First-principles data

Formula & Space group & System & Theory & Result \\
\hline
CuLa$_2$Si$_3$ & P-6m2 & using the La$_2$AgSi$_3$ cell parameters & DFT (r2SCAN) & free-carrier plasma energy averaged over all directions 3.773 eV; bare in-plane plasma frequency ω$_p$,ab 4.520 eV; intraband plasma energy for polarisation parallel to the c axis 1.355 eV; bulk resistivity × MFP, directional mean 20.38 10⁻¹⁶ Ω m²; ρ$_{0λ}$ within the basal plane 14.43 10⁻¹⁶ Ω m²; c-axis resistivity scaling figure of merit (ρ$_{0λ}$) 115.9 10⁻¹⁶ Ω m² \\
ZnMg$_5$Te$_6$ & P-31m & -2% [0001] uniaxial strain & DFT (r2SCAN) & volume 25.6 Å3/atom \\
WTaGe$_2$Si$_2$ & Cmmm & - & PET-OMAD-S (machine-learned potential) & lowest zone-center optical phonon frequency (negative if imaginary) 133.0 1/cm \\
IrAgS$_2$ & R-3m & - & hybrid DFT (HSE06) & calculated E$_g$^dir 1.478 eV; directionally averaged hole effective mass (harmonic mean) 1.213 m₀ \\